Simulation summary

a-In-Zn-O (cation ratio In:Zn = 1:1), O atom (neighbours Zn at 1.92 Å (which has 4 O), In at 2.15 Å (6 O), In at 2.18 Å (6 O), In at 2.26 Å (6 O)), melt-quench model no. 4, without defects, 1 eV smearing, energy calibration from the experimental ZnO peak position by r²SCAN with a full core hole (remark: such values missed their lab check; a learned potential made the glass) => oxygen K-edge XAS onset (0.25 Mb cross-section threshold) 531.95 eV, center of gravity of the O K-edge absorption from 528 to 548 eV 538.59 eV, photon energy of the 1st of 3 absorption maxima at the oxygen K edge 534.2 eV, hν at the 2nd of 3 O K-edge absorption maxima 538.5 eV, position of the 3rd of 3 oxygen K-edge X-ray absorption peaks 544.0 eV
amorphous oxide with a metal composition of In:Ga:Zn = 1:3:6, O atom (neighbours Zn at 2.01 Å (which has 4 O), Zn at 2.08 Å (5 O), Zn at 2.11 Å (4 O), In at 2.23 Å (6 O)), melt-quench model no. 2, without defects, 1 eV smearing, energy calibration from the experimental ZnO peak position by r²SCAN with a full core hole (remark: such values missed their lab check; a learned potential made the glass) => oxygen K-edge XAS onset (0.25 Mb cross-section threshold) 531.48 eV, center of gravity of the O K-edge absorption from 528 to 548 eV 538.63 eV, photon energy of the 1st of 2 absorption maxima at the oxygen K edge 533.6 eV, hν at the 2nd of 2 O K-edge absorption maxima 542.5 eV
amorphous In-Ga oxide (In:Ga = 3:1), O atom (neighbours Ga at 1.87 Å (which has 4 O), Ga at 2.05 Å (5 O), In at 2.10 Å (5 O)), defect-free, quenched sample 2, 1 eV broadening, energy scale calibrated to ZnO's measured peak by r²SCAN with a full core hole (remark: such values missed their lab check; a learned potential made the glass) => oxygen K-edge XAS onset (0.25 Mb cross-section threshold) 532.13 eV, center of gravity of the O K-edge absorption from 528 to 548 eV 538.39 eV, photon energy of the 1st of 3 absorption maxima at the oxygen K edge 535.1 eV, hν at the 2nd of 3 O K-edge absorption maxima 538.8 eV, position of the 3rd of 3 oxygen K-edge X-ray absorption peaks 544.0 eV
amorphous In-Ga-Zn oxide (In:Ga:Zn = 10:1:1), random O atom, defect-free by LAK with a full core hole on r²SCAN geometries (remark: such values missed their lab check; a learned potential made the glass) => photon energy at which the O K-edge absorption cross-section rises to 0.25 Mb (mean of 32 sites, 1 eV broadening, calibrated on the experimental ZnO peak) 531.43 eV, O K-edge onset (σ = 0.25 Mb, 1 eV broadening, calibrated to expt. ZnO peak, min. of 32 sites) 530.81 eV, highest O K-edge XAS onset energy among 32 sites (at a cross section of 0.25 Mb, broadened by 1 eV, aligned to the experimental ZnO peak) 532.26 eV, standard deviation (1σ) of the O K-edge absorption onset over 32 sites 0.41 eV, O K-edge XANES onset at 0.25 Mb (mean of the 3 sites with 2 In and 1 Ga nearest neighbours, broadened by 1 eV, energy scale aligned to the measured ZnO peak) 531.53 eV, mean O K-edge absorption onset over the 9 sites bonded to 3 In (cross-section threshold 0.25 Mb, 1 eV broadening, calibrated to the measured ZnO peak) 531.10 eV